Calculated properties

| crystal | space group | functional | result |
|---|---|---|---|
| MoFe4Ni | F-43m | DFT-r2SCAN | spectral position of the reflectivity minimum 510 nm; reflectance at the dip minimum 56 % |
| TmPd2Si2 | I4/mmm | DFT-r2SCAN | shear modulus 55.7 GPa; elastic modulus 148 GPa; Poisson's ratio 0.33; density 8.75 g/cc; bulk modulus of elasticity 144 GPa; universal elastic anisotropy (AU) 0.28 |